At the r²SCAN+rVV10//rev-vdW-DF2 level, NH2 on EtCp-precovered Ru(10-15) (1.8 EtCp/nm²) (1.69 nm² cell) (remark: the same calculation in rev-vdW-DF2 missed its lab check on clean surfaces; the clean surface's cell may differ in width) shows a change in adsorbate binding energy from the clean surface (positive = weakened, negative = strengthened) of 0.14 eV.
At the r²SCAN+rVV10//rev-vdW-DF2 level, RhCl3 on Cl-precovered Rh(111) (6.0 Cl/nm²) (1.01 nm² cell) (remark: the same calculation in rev-vdW-DF2 missed its lab check on clean surfaces; an adsorbed state may be short-lived; it may split as it lands; the slab's lower magnetic state isn't used) shows a change in adsorbate binding energy from the clean surface (positive = weakened, negative = strengthened) of 2.23 eV.
According to optB88-vdW//rev-vdW-DF2, H2O on EtCp-precovered Ir(211) (1.6 EtCp/nm²) (1.82 nm² cell) (remark: the same calculation in rev-vdW-DF2 missed its lab check on clean surfaces; the clean surface's cell may differ in width) has a change in adsorbate binding energy from the clean surface (positive = weakened, negative = strengthened) of 0.08 eV.
According to rev-vdW-DF2, SiH3SiH2 on CoSi2(111), Si termination, precovered with 3.4 (EtCp) per nm² (1.49 nm² cell) (remark: this method missed its lab check on clean surfaces; a bond is so stretched that an adsorbate may be little more than its pieces; the layer has a lower arrangement that the search missed; the clean surface was searched harder than the layer; the clean surface's cell may differ in width) has a change in adsorbate binding energy from the clean surface (positive = weakened, negative = strengthened) of 1.10 eV.